Cu3Ge (I4/mmm) / r²SCAN / ΔEf: 0.04 eV/atom
BaCu₂Sb₂Se₆ (P1̄), Br-for-Se substitution (next to 1 Cu and 2 Sb), site fraction 1/18 / HSE06 (remark: doubtful: it includes the strain energy of another functional's geometry) / ΔE_sub: 0.18 eV
AlB₂N₃ (P6₃/mcm), 2D form, 2 monolayers / rVV10 / electron affinity χ: 2.13 eV
Sc₈SiAs₃Te₄ (R3̄m), neutral Si-on-Te antisite (site 2 of 2), 32-atom supercell, elemental reference states / r²SCAN / E_f: 1.63 eV